Computed values

Formula; System; Functional; Remark; Energy of the relaxed post-impact slab and all outgoing species at rest, relative to the initial slab plus the isolated projectile [eV]
tetragonal α-cristobalite SiO2(101) with single silanols (4.9 per square nanometre) and 2.5 added HF per square nanometre; one impact of a neutral 25 eV Ar atom, normal incidence, aimed 0.1 Å from the highest Si atom, on a line passing 0.65 Å from an F 0.4 Å above the top and 0.10 Å from an Si 1.1 Å below the top, slab at 0 K; PBEsol on r2SCAN geometries; "not checked against measurements; a longer run might end differently; one trajectory, not a mean"; 1.62